[r2SCAN+rVV10] Mg3As2 (space group I-42d): formation energy = -0.7 eV per atom [experimental value: Mg3As2 (phase not stated): formation enthalpy -440 kJ/mol (298 K, Knudsen effusion mass spectrometry)]
[r2SCAN+rVV10] BaH2 (space group P42/mnm): formation energy = -0.5 eV per atom [experimental value: BaH2 (α, PbCl2 type, Pnma): formation enthalpy -172 kJ/mol (298 K)]
[r²SCAN] palladium platinum sulfide (PdPt3S4) (space group Fmmm, No. 69): formation energy = -0.5 eV per atom
[r2SCAN+rVV10] Lu-Ni-Sn compound Lu2NiSn6 (space group Cmmm, No. 65), spin polarisation off: formation energy = -0.4 eV per atom
[r2SCAN+rVV10] cesium gold hydride (CsAuH3) (space group I4/mmm, No. 139): formation energy = -0.3 eV per atom
[r²SCAN] CsAgZrS3 (space group Cmcm): formation energy = -1.4 eV per atom
[r²SCAN] Co3Ge2Si (space group P-62m, No. 189): formation energy = -0.1 eV per atom
[r2SCAN+rVV10] Pb7O(BO3)(CO3)3(OH)3 (space group P63mc, No. 186): formation energy = -1.5 eV per atom
[HSE] indium gallium sulfide (InGa2S3) (space group Cm, No. 8): formation energy = -0.7 eV per atom
[r²SCAN] hafnium rhenium nitride (HfRe2N) (space group I4/mmm, No. 139): formation energy = -0.8 eV per atom
[r²SCAN] InSbTe2 (space group R-3m): formation energy = -0.2 eV per atom
[r²SCAN] Sc2C3N6 (space group R32, No. 155): formation energy = -0.8 eV per atom
[r²SCAN] Ba6Rh2As (space group P-31m): formation energy = -0.5 eV per atom
[r²SCAN] Ta2BS2 (space group P-3m1, No. 164): formation energy = -1.1 eV per atom
[r2SCAN+U] lithium vanadium oxide (Li2VO3) (space group C2/c, No. 15): formation energy = -2.5 eV per atom
[r²SCAN] K3Cu3As2 (space group R-3m): formation energy = -0.4 eV per atom
[GGA-PBE] Y-In-Al compound YInAl2 (space group P4/mmm, No. 123): formation energy = -0.4 eV per atom
[r²SCAN] Yb-Cu-Bi compound YbCuBi (space group P63mc, No. 186): formation energy = -0.6 eV per atom
[r²SCAN] Ba-Ga compound BaGa6 (space group Cmmm, No. 65): formation energy = -0.3 eV per atom
[r2SCAN+rVV10] ZrPb (space group Fm-3m): formation energy = -0.2 eV per atom
[GGA-PBEsol] Li-Pt-Cu compound LiPtCu2 (space group P4/mmm, No. 123): formation energy = -0.2 eV per atom
[r²SCAN] strontium magnesium silicide (Sr2MgSi) (space group P4/nmm, No. 129): formation energy = -0.3 eV per atom
[r²SCAN] chromium zinc carbide (Cr3Zn2C) (space group P4132, No. 213), spin polarisation off: formation energy = 0.1 eV per atom
[GGA-PBEsol] ZrNiPd2 (space group P4/mmm): formation energy = -0.7 eV per atom
[DFT-LDA] Ba-Au-Pb compound BaAuPb (space group P-6m2, No. 187): formation energy = -0.6 eV per atom
[rev-vdW-DF2] MgNH (space group P4/nmm, No. 129): formation energy = -0.7 eV per atom
[r²SCAN] Al2ScCON (space group R-3m, No. 166): formation energy = -1.8 eV per atom
[GGA-PBEsol] potassium scandium telluride (KScTe2) (space group R-3m, No. 166): formation energy = -1.3 eV per atom
[r2SCAN+rVV10] cesium copper antimonide (Cs3Cu3Sb2) (space group R-3m, No. 166): formation energy = -0.3 eV per atom
[r2SCAN+rVV10] Lu-Rh-Zn compound LuRhZn2 (space group Fm-3m, No. 225): formation energy = -0.5 eV per atom
[r²SCAN] Na4Ti3OsO12 (space group R3c), no spin: formation energy = -2.3 eV per atom
[HSE] Ba2PdTe (space group R-3m): formation energy = -1.2 eV per atom